Computed values

TaBe<sub>2</sub> (Fd-3m, No. 227) by GGA-PBEsol -> density 9.74 g/cm³, states at Fermi level 0.56 per eV per atom [experiment: density 8.95 g/cm³ (given as specific gravity)]
Zn2Si3P4 (I41/amd) by r²SCAN -> density 3.28 g/cm³, energy above competing phases 60 meV/atom, cohesive energy 3.69 eV/atom
HgZnF<sub>3</sub> (P-31m, No. 162) by r²SCAN -> density 5.88 g/cm³, energy above competing phases 43 meV/atom, cohesive energy 2.97 eV/atom
RbSn<sub>2</sub>BrF<sub>4</sub> (Fmm2, No. 42) by r²SCAN+rVV10 -> density 4.67 g/cm³, cohesive energy 3.85 eV/atom